Calculated properties

Compound & Symmetry & Case & Functional & Remark & E$_{surf}$ [J/m^2] \\
\hline
Ba2YNbO6 & Fm-3m & (110) surface, 5.9 Å film & PBEsol & - & 1.24 \\
orthorhombic MoO$_{5}$W & Amm2 & (0 1 0) surface, 5.6-Å-thick slab & PET-OMat-S (machine-learned potential) & - & 0.77 \\
TiWC & P3m1 & (11-20) surface, 7.5 Å film & LDA & doubtful: it includes the strain energy of another functional's geometry & 3.87 \\
CdHgSTe & P3m1 & (11-20) surface, 4.3 Å film & LDA & - & 0.24 \\